DFT results

Ca2AgAuAs2 (space group Amm2) by PBEsol -> energy of formation -0.82 eV per atom
Mn6FeInO2 (space group Fm-3m), (001) plane strained biaxially by -3.6%, remaining dimensions unchanged by r²SCAN -> mean distance to the nearest neighbour 2.154 Å, shortest distance from In to its first shell of neighbours 2.794 Å, longest distance from In to its first shell of neighbours 2.847 Å
C13H11Br2N2Sb (space group Cm), +0.8% (001) biaxial strain by HSE06 -> computed smallest direct gap 2.998 eV, energy relative to the unstrained cell 0.005 meV/atom, mean in-plane stress, positive in tension 0.031 GPa
FeO4 (space group C2/c), under 1.5 GPa by HSE06+D3 (remark: doubtful: two programs disagree under rev-vdW-DF2) -> volume 13.3 Å³ per atom
MnPd4Cu3Ni (space group Fmm2) by PBEsol -> longest distance from Pd to its first shell of neighbours 2.788 Å
PbZn4Te5 (space group R-3m), under 4 GPa by PET-OMat-S (machine-learned potential) -> volume 24.4 Å³ per atom
Pb2SnO4 (space group I4/mmm) by r²SCAN -> computed smallest direct gap 2.550 eV
K3BAs2 (space group C2/c) by PBEsol -> volume 30.3 Å³ per atom
La2Hf2O7 (space group C2/m) by r²SCAN -> density 6.282 g/cm³, mean distance to the nearest neighbour 2.040 Å, lattice constant a 7.094 Å, lattice constant b 10.09 Å, lattice constant c 5.615 Å, β of the conventional cell 100.8 ° [experiment: La2Hf2O7 (pyrochlore, Fd-3m): density 7.84 g/cm³]
Sc3C2 (space group P-3m1) by PBEsol -> bulk modulus 72 GPa
ordered HgS0.75Te0.25 (space group Pm), in the unit cell of Cd4S3Te by PBEsol -> mean distance to the nearest neighbour 2.551 Å, mean distance from the Hg site to its 4 nearest neighbours 2.598 Å
Ti3PbO (space group Pm-3m) by HSE06 -> computed band gap 0.00 eV
Ba2PtCu (space group P2_1/m) by PET-OMAD-S (machine-learned potential) -> energy of formation -0.36 eV per atom
Cs2NaZnF6 (space group Fm-3m), +1% (111) biaxial strain by HSE06 (remark: doubtful: the average over energy may be far from the value at the Fermi level itself, and can even change the other way) -> density of states within about 0.2 eV of the Fermi level 0.852 states/eV per atom
ordered Zn0.875Hg0.125Se0.875Te0.125 (space group P3m1), in the unit cell of Cd7HgSe7Te by HSE06 -> computed smallest direct gap 0.660 eV
NpMn2Si2 (space group P4/mmm) by PBEsol+SOC -> net moment 0.70 μB per atom
NbMnCoPt (space group Pmmm) by PBEsol -> density 12.65 g/cm³, mean distance to the nearest neighbour 2.631 Å, lattice constant a 3.625 Å, lattice constant b 3.813 Å, lattice constant c 3.817 Å, mean distance from the Nb site to its 12 nearest neighbours 2.653 Å
Mg2AgAlTe4 (space group I-42m), (100) plane strained biaxially by -1.5%, remaining dimensions unchanged by vdW-DF-cx -> hole mass (harmonic mean over directions) 0.419 m_e
La3FeAl2O9 (space group Cmmm), ε_[010] = +0.8%, uniaxial by r²SCAN -> volume 11.3 Å³ per atom
RhPt5Al4 (space group P4/mmm) by PBEsol -> computed band gap 0.00 eV
Li4ZnP2 (space group R-3m) by r²SCAN -> hole mass (harmonic mean over directions) 0.652 m_e
HfNbInC (space group P-3m1) by r²SCAN -> elastic constant C33 273.4 GPa, elastic constant C44 101.8 GPa, Poisson's ratio (Hill average) 0.221, longitudinal speed of sound in a polycrystal 5.438 km/s, transverse speed of sound in a polycrystal 3.254 km/s, elastic Debye temperature 419.7 K
GeMg3O4 (space group R-3m) by SevenNet-0 (machine-learned potential) -> elastic constant C11 271.4 GPa, elastic constant C12 117.2 GPa, elastic constant C13 110.6 GPa, elastic constant C33 359.8 GPa, elastic constant C44 1.66 GPa
Fe2AlSi (space group P4/mmm) by PBEsol -> volume 10.8 Å³ per atom